rev-vdW-DF2 run on Sn5Rh3Y2 (space group Cmc21) finished: DOS within ~0.4 eV of EF = 0.447 states/eV per atom
TASK run on MoNb4(101) surface (space group I4/m), 8.8 Å thick film finished: computed band gap Eg = 0.00 eV
HSE12s run on Rh2Cr(010) surface (space group Cmcm), 13.7 Å thick film (remark: doubtful: the cells may be in different spin or electronic states, so their differences needn't come from the stated change) finished: DOS within ~0.2 eV of EF = 0.876 states/eV per atom
r2SCAN+SOC run on Rh2Ir3(110) surface (space group I4/mmm), 3.8 Å thick film finished: DOS within ~0.2 eV of EF = 1.779 states/eV per atom
HSE06 run on Zr3Ta2Ge3 (space group P63/mcm), Mn substituting for Zr, 1 in 12 finished: DOS within ~0.4 eV of EF = 0.395 states/eV per atom, degree of spin polarisation around EF = 2.23 %, total spin magnetic moment of the cell = 4.954 μ_B, maximum spin magnetic moment on a single atom = 4.334 μ_B
PBEsol run on SnRuMnTi(110) surface (space group F-43m), 6.5 Å thick film finished: magnetization M = 0.59 μB/atom
LDA run on InAuY(10-10) surface (space group P-62m), 6.6 Å thick film finished: workfunction = 3.16 eV
PBEsol run on NiPd2RuGe2 (space group P42/nmc) finished: elastic stiffness constant C33 = 302.5 GPa, elastic stiffness constant C44 = 32.20 GPa, Hill-averaged Poisson ratio = 0.395, longitudinal wave velocity of the polycrystalline aggregate = 4.886 km s⁻¹, transverse sound velocity vt of the polycrystalline aggregate = 2.035 km s⁻¹, ΘD (elastic) = 283.5 K